Computed values

According to harmonic phonons (r²SCAN, with PBEsol+U's Born charges), CuMgVO5H (No. 19) (element: Mg) has a root-mean-square displacement of Mg along one axis at 0 K by r2SCAN of 0.0584 Å and a root-mean-square displacement of Mg along one axis at 298 K by r2SCAN of 0.100 Å.